Calculated properties

Calculations on the (11-23) surface of Ca3(PO4)2 (space group R-3m) with r2SCAN yield a surface formation energy of 0.85 J m-2.

With r2SCAN, we obtain for BaIr4Sb12 (310) (space group Im-3, #204) a surface formation energy of 0.74 J m-2.

With r2SCAN, we obtain for Mo3Ge2Si4 (010) (space group Fmmm, #69) a surface formation energy of 2.02 J m-2.

With r2SCAN, we obtain for the (101) surface of vanadium diphosphide (VP2) (space group I4/mcm, #140) a surface formation energy of 1.28 J m-2.

With r2SCAN, we obtain for the (001) surface of Nb2V2N5 (space group I41/a) a surface formation energy of 1.11 J m-2.

With PBEsol, we obtain for Sc3Ni6Si2 (310) (space group Im-3m, #229) (spin-restricted) a surface formation energy of 2.23 J m-2.

With r2SCAN, we obtain for Tl11CuPa4F32 (100) (space group Pm, #6) a surface formation energy of 0.22 J m-2.

Calculations on Y5TaWO12 (11-2) (space group C2, #5) with r2SCAN yield a surface formation energy of 1.07 J m-2.

With r2SCAN, we obtain for ordered Hf0.5Ti0.5Si2 (013) (space group Amm2, #38) a surface formation energy of 1.66 J m-2.

Calculations on Cs8K4La4H3F21 (110) (space group P-1, #2) with r2SCAN yield a surface formation energy of 0.27 J m-2.

Calculations on Sr2C3 (110) (space group C2/m, #12) with r²SCAN+rVV10 yield a surface formation energy of 1.05 J m-2.

With r²SCAN+rVV10, we obtain for RbKPbSnBr2Cl4 (001) (space group P21/m, #11) a surface formation energy of 0.20 J m-2.

With r2SCAN, we obtain for Ca2GaSi3 (010) (space group Imm2, #44) a surface formation energy of 0.81 J m-2.

With r2SCAN, we obtain for PdHf15O32 (100) (space group C2, #5) a surface formation energy of 1.99 J m-2.

Calculations on LaBiGa2O6 (100) (space group Cmc21, #36) with r2SCAN yield a surface formation energy of 0.77 J m-2.

Calculations on RbFe(CO3)2 (01-18) (space group R3, #146) with r²SCAN+U+rVV10 (remark: may be polar) yield a surface formation energy of 0.58 J m-2.

With r²SCAN+rVV10, we obtain for the (100) surface of KCuSnTe2 (space group Pnma) a surface formation energy of 0.23 J m-2.

Calculations on RbLaSe2 (10-17) (space group R-3m, #166) with r²SCAN+rVV10 yield a surface formation energy of 0.49 J m-2.

With r2SCAN, we obtain for NbGa2Al (112) (space group I4/mmm, #139) a surface formation energy of 1.53 J m-2.

Calculations on AgAl2F7 (10-1) (space group P-1, #2) with r2SCAN yield a surface formation energy of 0.53 J m-2.

Calculations on ordered Cd0.5Zn0.5O (110) (space group Pna21, #33) with r2SCAN yield a surface formation energy of 1.03 J m-2.

Calculations on the (11-24) surface of nickeline (nickel monoarsenide) (space group P63/mmc, #194) (spin-restricted) with r2SCAN yield a surface formation energy of 1.03 J m-2.

Calculations on the (111) surface of Hf6Zn6N (space group Fd-3m) with r2SCAN yield a surface formation energy of 1.84 J m-2.

Calculations on AgIn23Sb8S48 (100) (space group Pm, #6) with r2SCAN yield a surface formation energy of 0.20 J m-2.